DFT results

Task: estimate the BEEF-vdW on rescaled rev-vdW-DF2 geometries result for Nb substituting for one Si atom at a depth of 2.8 Å in Si/Ti-terminated C54-TiSi$_2$(131) (unit cell with a < b < c) (remark: the same calculation in rev-vdW-DF2 missed its lab check on pure metals).
Answer: substitution energy (Nb taken from solid Nb, Si returned to solid Si) 1.12 eV and segregation energy (from the like site 4.6 Å deep, negative if this site is favored) -0.36 eV

Q: What does rev-vdW-DF2 give for the Si-terminated hexagonal MoSi$_2$(10-11) surface with one Si atom 4.5 Å below it replaced by Rh (remark: this method missed its lab check on pure metals)?
A: The substitution energy (Rh taken from solid Rh, Si returned to solid Si) is 1.39 eV.

Q: What does BEEF-vdW on rescaled rev-vdW-DF2 geometries give for Ru substituted for one Ta atom 0.9 Å beneath the N-terminated (10-11) surface of ε-TaN (remark: the same calculation in rev-vdW-DF2 missed its lab check on pure metals)?
A: The substitution energy (Ru taken from solid Ru, Ta returned to solid Ta) is 1.96 eV and the segregation energy (from the like site 3.3 Å deep, negative if this site is favored) is -0.92 eV.